Simulation summary

Crystal & Space group & Method & Remark & Enthalpy of mixing ΔH_mix from the Pmm2 end members MgZn3SeTe3 and MgHg3SeTe3 [meV per atom] \\
\hline
MgZnHg2SeTe3 & Pmm2 & HSE & doubtful: it includes the strain energy of another functional's geometry & 6.088 \\
HgMgSeTe3Zn2 & Pm & PBEsol+D3(BJ) & doubtful: it includes the strain energy of another functional's geometry & 3.786 \\